triclinic ordered Sc3AsTe1.5Se0.5 [P-1, triclinic], substitutional chlorine impurity at the tellurium site (ClTe) (site 1 of 2), 1 out of 9 / r²SCAN+SOC / density of states within about 0.4 eV of the Fermi level 0.512 states/eV per atom
triclinic ordered CdAs0.75P1.25 [P1, triclinic] / SevenNet-l3i5 (machine-learned potential) / formation energy -0.1 eV per atom
tetragonal HfIn15Bi16 [I-4m2, tetragonal] / r2SCAN / density of states within about 0.4 eV of the Fermi level 0.336 states/eV per atom
LaPtAs [P63/mmc], neutral Pt vacancy, 24-atom cell, from the pure elements / r2SCAN / formation energy 1.2 eV
triclinic YAsS4 [P-1, triclinic], free-standing 2D crystal, 1L / rev-vdW-DF2 / formation energy -0.9 eV per atom
MgMnP [P4/nmm], Pb substituting for Mg, 1 in 8 / r2SCAN / density of states within about 0.4 eV of the Fermi level 0.428 states/eV per atom / spin polarisation near the Fermi level -25.30 % / net spin moment of the cell 29.63 μB / largest spin moment on one atom 3.700 μB
monoclinic ordered GaP0.75As0.25 [Pm, monoclinic] / r2SCAN / lattice constant a 6.745 Å / lattice constant b 3.893 Å / lattice constant c 12.90 Å
tetragonal SrPd4Si2 [P42/mnm, tetragonal], (001) facet, 7.5 Å slab / HSE06 / work function 3.5 eV
monoclinic CuSe2Cl [P21/c, monoclinic], free-standing 2D crystal, 3L / HSE06+D3(BJ) / mean electron effective mass 1.12 electron masses
BaH2I2O7 [C2/c] / HSE06 / calculated widest gap near the Fermi level 5.316 eV / calculated gap between filled and empty levels 5.316 eV
SnSi9 [I-4], Al substituting for Sn, 1 in 4 / SCAN+rVV10 (remark: doubtful) / substitution energy 0.4 eV
cubic B4AsP3 [P-43m, cubic] / WC / hole mass (harmonic mean over directions) 0.274 m_e / energy of mixing from BP and BAs in the F-43m structure 10.90 meV/atom
CdHg3Te4 [P-4m2], neutral Te vacancy (next to 4 Hg), 32-atom cell / r2SCAN / mean outward shift of the defect site's first shell of neighbours -0.132 Å / largest shift of a host atom 0.951 Å
AlB2-type MgB2, (10-11) facet, 10.6 Å slab / LDA / work function 3.8 eV
La4Pd4Zn3Sn [Pm] / r2SCAN / bulk modulus 79 GPa
PuOBr [P4/nmm], (100) surface, 10.1 Å film / HSEsol (remark: doubtful: it includes the strain energy of another functional's geometry) / surface energy 0.6 J/m²
rhombohedral La8GeSe4S3 [R-3m, rhombohedral], neutral selenium vacancy (VSe) (site 1 of 2), 32-atom supercell, referenced to the pure elements / r²SCAN+D3(BJ) / formation energy 4.8 eV
FeIr7 [I4/mmm], Ru substituting for Fe, 1 in 4 / r2SCAN / density of states within about 0.4 eV of the Fermi level 0.817 states/eV per atom / spin polarisation near the Fermi level 1.13 % / largest spin moment on one atom 3.330 μB
tetragonal Mg2AuAg [P4/mmm, tetragonal] / r2SCAN / density of states within about 0.4 eV of the Fermi level 0.273 states/eV per atom
YPd2Si2, (100) film, about 8 Å thick, with Ni for the outermost Pd / v2-sregTM (remark: doubtful) / density of states within about 0.2 eV of the Fermi level 0.577 states/eV per atom
Sr2AuZn5 [P21/m], Pt substituting for Au, 1 in 4 / PBEsol / substitution energy -0.2 eV
hexagonal Ti2PtAl3 [P63/mmc, hexagonal] / r2SCAN / net magnetic moment 0.4 μB per atom
trigonal ordered Ga0.5Al2.5N2P [P3m1, trigonal], substitutional germanium impurity at the phosphorus site (GeP) (next to 4 Al), 1 out of 8 / r²SCAN+D3(BJ)-ATM / calculated gap between filled and empty levels 0.000 eV
In3S4 [I41/amd], Ge substituting for In (6-fold site), 1 in 12 / r2SCAN / substitution energy 0.8 eV